Calculated properties

PBEsol ΔSCF on r2SCAN+rVV10 geometries predicts that a C atom (in C12H33N4Ti; bonded to 2 H, N and C; C-N 1.49 Å, C-C 1.52 Å) of reacted Ti(NEtMe)4 (turned into C12H33N4Ti (with H from the slab, on O)) on OH-terminated α-cristobalite SiO$_{2}$(101) bearing 4.9 single Si–OH groups per square nanometer (coverage 0.61 per nm²) (remark: not checked against measurements; other products may be lower) has a core-level C 1s binding-energy shift (relative to C bonded to 2 H, N and C in gaseous Ti(NEtMe)4) of 0.49 eV.